When the reaction Br* + H* → HBr(g) (recombinative desorption) at the two atoms of one dimer (Si-Br and Si-H) on 2×1-reconstructed Si(001) with all other surface sites terminated by Cl (2.36 nm² surface cell) is calculated with transition-state theory on HSE06-D3(BJ)//r2SCAN+rVV10 (remark: r2SCAN+rVV10 missed its lab check on barriers; the products lie above the transition state; the saddle may be that of another motion), the base-10 logarithm of the rate constant in s⁻¹ for crossing the activation barrier at 400 °C is -4.8, the base-10 logarithm of the rate constant in s⁻¹ for crossing the activation barrier at 600 °C is -0.5, the base-10 logarithm of the rate constant in s⁻¹ for crossing the activation barrier at 800 °C is 2.2 and the base-10 logarithm of the rate constant in s⁻¹ for crossing the activation barrier at 1000 °C is 4.1. When the reaction SiH3* → SiH2* + H* (decomposition of an adsorbed fragment; the group's H moves to a surface Si atom that is three or more bonds from its site, and its Si atom bonds to a surface Ge atom that is bonded to its site) at the two atoms of one dimer (Si-SiH3 and Ge-H) on otherwise bare Si(001)-(2×1) (surface cell area 2.36 nm²) is calculated with transition-state theory on r2SCAN+rVV10 (remark: this method missed its lab check on barriers; a bare dimer is flat rather than buckled in some state; a lower path may exist; a spin crossing wasn't calculated; a structure isn't fully relaxed; its electronic state is in doubt), the log₁₀ of the first-order rate constant for barrier crossing at 400 °C, in s⁻¹ is 6.1, the log₁₀ of the first-order rate constant for barrier crossing at 600 °C, in s⁻¹ is 7.6, the log₁₀ of the first-order rate constant for barrier crossing at 800 °C, in s⁻¹ is 8.5 and the log₁₀ of the first-order rate constant for barrier crossing at 1000 °C, in s⁻¹ is 9.1. We ran transition-state theory on HSE06-D3(BJ)//r2SCAN+rVV10 on the etch step (*O)2Si(CH3)2 + HF(g) + NH3(g) → (*O)2SiF(CH3) + CH4(g) + NH3(g) (HF replacing CH3, with NH3 as the proton's relay) on amorphous SiO2 with 4.1 Si-CH3 per nm² (at the Si that starts bonded to O at 1.64, O at 1.65, C at 1.84 and C at 1.85 Å, whose 1.84 Å bond breaks, 1.45 nm² cell) (remark: r2SCAN+rVV10 missed its lab check on barriers; a higher saddle may lie on the way; may include the release of crowding strain; one patch of a glass that a learned potential made; one site of one small amorphous model) and found that its decadic logarithm of the barrier-crossing rate constant in s⁻¹ from the adsorbed state at 25 °C is -15.2, its decadic logarithm of the barrier-crossing rate constant in s⁻¹ from the adsorbed state at 250 °C is -4.0 and its decadic logarithm of the barrier-crossing rate constant in s⁻¹ from the adsorbed state at 600 °C is 1.9.